Calculations on methoxo(methyl)bis(methylcyclopentadienyl)hafnium adsorbed on a full inhibitor layer of ethanol (bound by EtOH + OH* → C2H5O* + H2O; 5.9 per nm²) on amorphous HfO2 with 6.7 OH per nm² (1.19 nm² cell) with r²SCAN+rVV10 (remark: one patch of a glass that a learned potential made) yield a smallest adsorbate–inhibitor H–H separation of 2.15 Å, a height of the precursor Hf atom above the topmost heavy atom of the undisturbed layer of 1.1 Å and a Bader charge of the adsorbate of 0.00 e. Calculations on tricarbonyl(trimethylenemethane)ruthenium adsorbed on a full inhibitor layer of butanoic acid (bound by nPrCOOH → C4H7O2* + ½ H2; 6.1 per nm²), less one molecule per cell, on bare Cu(111) slab (simulation cell cross-section 1.48 nm²) with r²SCAN+rVV10 yield a smallest adsorbate–inhibitor H–H separation of 2.22 Å, a height of the precursor Ru atom above the topmost heavy atom of the undisturbed layer of 2.3 Å and a Bader charge of the adsorbate of -0.01 e. Calculations on dicobalt hexacarbonyl tert-butylacetylene adsorbed on a full inhibitor layer of butanethiol (bound by BuSH → C4H9S* + ½ H2; 5.6 per nm²) on bare TiN(100) (1.78 nm² cell) with r²SCAN+rVV10 (remark: its electronic state is in doubt; the reference layer relaxed to a lower form) yield a smallest adsorbate–inhibitor H–H separation of 2.24 Å, a height of the precursor Co atom above the topmost heavy atom of the undisturbed layer of 3.8 Å and a Bader charge of the adsorbate of -0.02 e. With r²SCAN+rVV10, we obtain for bis(ethylcyclopentadienyl)ruthenium adsorbed on a full inhibitor layer of (dimethylamino)trimethylsilane (bound by SiMe3(NMe2) → SiC4H12N* + CH3*; 1.1 per nm²) on bare WC(0001) with W termination (simulation cell cross-section 0.88 nm²) (remark: crowded by its periodic images) a smallest adsorbate–inhibitor H–H separation of 2.01 Å, a height of the precursor Ru atom above the topmost heavy atom of the undisturbed layer of 2.8 Å and a Bader charge of the adsorbate of -0.05 e. Calculations on bis(cyclopentadienyl)dimethylhafnium adsorbed on a full inhibitor layer of acetic acid (bound by AcOH → C2H3O2* + ½ H2; 7.6 per nm²), less one molecule per cell, on bare Ru(0001) (1.57 nm² cell) with r²SCAN+rVV10 yield a smallest adsorbate–inhibitor H–H separation of 2.10 Å, a height of the precursor Hf atom above the topmost heavy atom of the undisturbed layer of 4.1 Å and a Bader charge of the adsorbate of 0.01 e. With r²SCAN+rVV10, we obtain for bis(ethylcyclopentadienyl)ruthenium adsorbed on a full inhibitor layer of (dimethylamino)dimethyl(octyl)silane (bound by SiMe2(nOct)(NMe2) + H* → SiC10H23* + C2H7N; 2.8 per nm²) on OH-terminated amorphous SiO2 (4.1 OH nm⁻²) (simulation cell cross-section 1.45 nm²) (remark: one patch of a glass that a learned potential made; the slab has a lower form) a smallest adsorbate–inhibitor H–H separation of 2.23 Å, a height of the precursor Ru atom above the topmost heavy atom of the undisturbed layer of -2.4 Å and a Bader charge of the adsorbate of 0.00 e. With r²SCAN+rVV10, we obtain for triisobutylaluminium adsorbed on a full inhibitor layer of butanethiol (bound by BuSH → C4H9S* + ½ H2; 6.1 per nm²), less one molecule per cell, on bare W(110) slab (simulation cell cross-section 1.48 nm²) (remark: the reference layer relaxed to a lower form) a smallest adsorbate–inhibitor H–H separation of 2.19 Å, a height of the precursor Al atom above the topmost heavy atom of the undisturbed layer of 3.1 Å and a Bader charge of the adsorbate of 0.01 e.